DFT results

NiAl2O4 (Cm) | r²SCAN+U | volume 9.3 Å³/atom